First-principles data

HfZr2TiO8 in C222 by r²SCAN+rVV10 (remark: doubtful: it includes the strain energy of another functional's geometry) → alloy formation enthalpy from the C222 parent compounds HfTi3O8 and HfZr3O8 13.69 meV/atom
orthorhombic HfZrTi2O8 in C222 by HSE06 (remark: doubtful: it includes the strain energy of another functional's geometry) → alloy formation enthalpy from the C222 parent compounds HfTi3O8 and HfZr3O8 19.01 meV/atom